Calculated properties

Calculations on a neutral zirconium vacancy (VZr) in hafnium zirconium carbide HfZrC2 (space group R-3m, No. 166) (28-atom supercell, elemental reference states) with GGA-PBEsol yield a formation energy of 9.55 eV. Calculations on a neutral silver vacancy (VAg) in rocksalt silver chloride (in the silver-rich limit, using a cell of 32 atoms) with GGA-PBEsol yield a formation energy of 0.10 eV. Calculations on a neutral copper vacancy (VCu) in Mg-Au-Cu compound Mg2AuCu3 (space group R-3m, No. 166) (-0.75% biaxial strain in the (0001) plane (cubic {111}), 24-atom supercell, referenced to the pure elements) with GGA-PBE yield a formation energy of 0.71 eV. With PET-OMat-S (machine-learned potential), we obtain for a neutral gallium vacancy (VGa) (site 2 of 3) in In3Ga3As5Sb (space group P3m1, No. 156) (36-atom supercell, elemental reference states) a formation energy of 0.86 eV. With GGA-PBE, we obtain for neutral zirconium on the silicon site (ZrSi) (next to 4 Ir, 2 Ta and 3 Zr) in zirconium tantalum iridium silicide ZrTaIr2Si2 (space group Pmn21, No. 31) (24-atom supercell, elemental reference states) (remark: doubtful: it includes the strain energy of another functional's geometry) a formation energy of 4.40 eV. With DFT-LDA, we obtain for a neutral tin vacancy (VSn) (next to 6 Ag and 3 Sc) in Sc-Ag-Sn compound ScAgSn (space group P31m, No. 157) (27-atom supercell, elemental reference states) (remark: doubtful: it includes the strain energy of another functional's geometry) a formation energy of 2.29 eV. With DFT-LDA, we obtain for neutral arsenic on the zinc site (AsZn) in rubidium zinc arsenide RbZn4As3 (space group P4/mmm, No. 123) (32-atom supercell, elemental reference states) (remark: doubtful: it includes the strain energy of another functional's geometry) a formation energy of 1.55 eV. Calculations on a neutral gallium vacancy (VGa) in GaAlNAs (space group R3m, No. 160) (28-atom supercell, elemental reference states) with MACE-MPA-0 (machine-learned potential) yield a formation energy of 0.20 eV. With MACE-MPA-0 (machine-learned potential), we obtain for a neutral silicon vacancy (VSi) in Ge3Si3N8 (space group P-6, No. 174) (28-atom supercell, elemental reference states) a formation energy of 11.43 eV. With PET-OMat-S (machine-learned potential), we obtain for a neutral carbon interstitial (C_i) in Mn-Fe compound MnFe3 (space group Pm-3m, No. 221) (in the iron-rich limit, using a cell of 32 atoms) a formation energy of 0.28 eV. With r2SCAN meta-GGA, we obtain for a neutral Li interstitial in Na3OCl (space group Pm-3m) (35-atom cell, from the pure elements) (remark: doubtful: it includes the strain energy of another functional's geometry) a formation energy of 2.16 eV. Calculations on a neutral phosphorus vacancy (VP) in zuktamrurite (iron diphosphide) (in the phosphorus-rich limit, using a cell of 24 atoms) with GGA-PBE yield a formation energy of 3.26 eV. With r2SCAN meta-GGA, we obtain for neutral germanium on the tungsten site (GeW) in WGeSi (space group I4mm, No. 107) (27-atom supercell, elemental reference states) (remark: doubtful: it includes the strain energy of another functional's geometry) a formation energy of 4.78 eV. With MACE-MPA-0 (machine-learned potential), we obtain for a neutral N vacancy in HfNbCN (space group P-6m2) (32-atom cell, from the pure elements) a formation energy of 2.20 eV. Calculations on a neutral tin vacancy (VSn) in spinel zinc orthostannate (28-atom supercell, elemental reference states) with PBE+D3 (remark: doubtful: it includes the strain energy of another functional's geometry) yield a formation energy of 9.00 eV. With GGA-PBE, we obtain for a neutral sulfur vacancy (VS) in Li3PS2Se2 (space group P-421m, No. 113) (32-atom supercell, elemental reference states) a formation energy of 1.21 eV. Calculations on a neutral scandium vacancy (VSc) in scandium aluminum nitride Sc3AlN4 (space group Pm-3m, No. 221) (32-atom supercell, elemental reference states) with GGA-PBEsol yield a formation energy of 9.56 eV. With GGA-PBE, we obtain for a neutral oxygen interstitial (O_i) in titanium molybdenum telluride TiMoTe4 (space group P-6m2, No. 187) (24-atom supercell, elemental reference states) (remark: doubtful: it includes the strain energy of another functional's geometry) a formation energy of -2.17 eV. Calculations on a neutral gallium vacancy (VGa) in aluminum gallium nitride AlGaN2 (space group R-3m, No. 166) (28-atom supercell, elemental reference states) with MACE-MPA-0 (machine-learned potential) yield a formation energy of 2.14 eV. With AM05, we obtain for a neutral gallium vacancy (VGa) in beryllium silver gallium sulfide BeAgGaS3 (space group P-1, No. 2) (36-atom supercell, elemental reference states) (remark: doubtful: it includes the strain energy of another functional's geometry) a formation energy of 3.13 eV. Calculations on a neutral gallium vacancy (VGa) (next to 4 P) in Ga2AlP2As (space group Imm2, No. 44) (30-atom supercell, elemental reference states) with DFT-LDA (remark: doubtful: it includes the strain energy of another functional's geometry) yield a formation energy of 4.53 eV. With r2SCAN meta-GGA, we obtain for a neutral arsenic vacancy (VAs) (next to 3 Ga and 1 In) in indium gallium aluminum arsenide In2Ga2AlAs5 (space group Cm, No. 8) (30-atom supercell, elemental reference states) a formation energy of 3.26 eV. Calculations on neutral iron on the silicon site (FeSi) in Fe4Si3Ge (space group R3, No. 146) (32-atom supercell, elemental reference states) with GGA-PBEsol (remark: doubtful) yield a formation energy of 1.89 eV. With GGA-PBE, we obtain for a neutral carbon vacancy (VC) in CrMo3C2N2 (space group P-6m2, No. 187) (32-atom supercell, elemental reference states) (remark: doubtful: it includes the strain energy of another functional's geometry) a formation energy of 1.43 eV.